First-principles data

Task: estimate the DFT (PBE) result for the (10-11) facet of Ni2Pt (P-3m1) (6.4 Å slab).
Answer: near-Fermi-level density of states (DOS, window half-width ≈ 0.2 eV) 1.587 states/eV per atom, spin polarization ratio near the Fermi energy -65.32 % and maximum spin magnetic moment on a single atom 0.846 μ_B